Calculations on the Ni-Al compound NiAl (Pmmn, #59) with r2SCAN-L yield a density of states within about 0.4 eV of the Fermi energy of 0.457 states/eV per atom.

With PBEsol, we obtain for the Mn-Pt-Ni compound Mn3Pt4Ni (Cmmm, #65) a density of states within about 0.4 eV of the Fermi energy of 0.900 states/eV per atom and a maximum local spin moment of 3.468 μB.